DFT results

Crystal; Space group; Method; Result
IrAsP; P21/c; DFT (r2SCAN); "number of electrons in occupied 5d states per Ir atom 7.8; occupied Ir 5d band center relative to the valence band maximum -3.55 eV; number of electrons in occupied 4s states per As atom 1.6; occupied As 4s band center relative to the valence band maximum -11.54 eV; number of electrons in occupied 4p states per As atom 3.3; occupied As 4p band center relative to the valence band maximum -4.16 eV"
In3LaSe6; P21/m; r²SCAN+rVV10; "number of electrons in occupied 5d states per La atom 1.8; number of electrons in occupied 4f states per La atom 0.2; occupied La 4f band center relative to the valence band maximum -1.48 eV; number of electrons in occupied 5s states per In atom 1.0; occupied In 5s band center relative to the valence band maximum -5.86 eV; number of electrons in occupied 5p states per In atom 1.6"
Tl6TeO6; R-3; DFT (r2SCAN); "number of electrons in occupied 6s states per Tl atom 1.7; occupied Tl 6s band center relative to the valence band maximum -3.51 eV; number of electrons in occupied 6p states per Tl atom 0.8; occupied Tl 6p band center relative to the valence band maximum -2.96 eV; number of electrons in occupied 5s states per Te atom 0.7; occupied Te 5s band center relative to the valence band maximum -9.32 eV"
InAg6O8Cl; Fm-3m; DFT (r2SCAN); "number of electrons in occupied 3p states per Cl atom 5.7; occupied Cl 3p band centre relative to E_F -1.85 eV; number of electrons in occupied 2p states per O atom 4.9; occupied O 2p band centre relative to E_F -4.21 eV"